Calculated properties

According to MACE-MPA-0 (machine-learned potential), RhIrMg4Ge2 [No. 187] has an average volume per atom of 18 Å³/atom.
According to WC+SOC, LaAu4In2 [I4/mmm] has an electronic density of states near the Fermi level (within about 0.2 eV) of 0.328 states/eV per atom.
At the GGA-PBEsol level, TaFePtPd [I-4m2] (remark: without LO-TO splitting) shows a highest Γ-point phonon frequency of 185 1/cm.
At the GGA-PBEsol level, Co3TaTi4 [No. 123] (+1.6% axial strain along [110] at fixed cross-section) shows a calculated band gap E_g of 0.0 eV.
According to r2SCAN meta-GGA, Pd5Ni [No. 189] (remark: doubtful: two programs disagree under PBEsol) has an average volume per atom of 14 Å³/atom.
At the SevenNet-0 (machine-learned potential) level, Hf3Ge3N8 [No. 166] shows a Voigt–Reuss–Hill shear modulus of 80.81 GPa, a Young's modulus (Voigt–Reuss–Hill average) of 216.6 GPa, an ω_max(Γ) of the simulation cell of 829.7 1/cm, a formation energy referenced to the Fd-3m phases of Ge3N4 and Hf3N4 of 110.7 meV atom⁻¹, a Poisson's ratio (Voigt–Reuss–Hill average) of 0.340 and a speed of sound (longitudinal, polycrystalline) of 6.207 km/s.
According to GGA-PBEsol, MoTiGeC3 [No. 156] (+1.6% biaxial strain in (0001), no Poisson relaxation) has an electronic density of states near the Fermi level (within about 0.4 eV) of 0.206 states/eV per atom, an energy difference ΔE with respect to the unstrained lattice of 9.354 meV atom⁻¹ and a mean in-plane normal stress in the tension-positive convention of 7.185 GPa.
According to r2SCAN meta-GGA, VSb2 (vanadium diantimonide) [No. 140] (-2% (110) biaxial strain) has an a-axis lattice constant of 6.538 angstrom, a cell parameter along the c axis of 5.465 angstrom, a mass density of 8.376 g/cm^3, a ⟨d_NN⟩ of 2.792 angstrom, a shortest center-to-vertex distance in the V coordination polyhedron of 2.733 angstrom and a longest V–X distance (X = first-shell neighbor) of 2.845 angstrom. As measured, unstrained VSb2 (CuAl2 type, I4/mcm) has a = 6.555, c = 5.635 Å.
At the r2SCAN meta-GGA level, HgCaNaSb [No. 216] shows an electron effective mass of 0.19 m0.
At the r2SCAN meta-GGA level, ZnAgCaSi2 [No. 119] (+3% biaxial strain in (001), no Poisson relaxation) shows a calculated band gap E_g of 0.0 eV.
At the GGA-PBEsol level, Cs2PoBrCl5 [No. 107] (+2% (100) biaxial strain) shows an average volume per atom of 34 Å³/atom.
At the SCAN level, Zn2IrSr [No. 160] (remark: doubtful: it includes the strain energy of another functional's geometry) shows a formation energy per atom of -0.3 eV per atom.